Computed values

[ωB97M-V with measured sublimation enthalpies] reaction Ni(Me-amd)2(g) + H2(g) → Ni(s) + 4 HCN(g) + 4 CH4(g), Me-amd: N,N'-dimethylacetamidinate (remark: this method missed its lab check): enthalpy change of the reaction at 298 K = 0.95 eV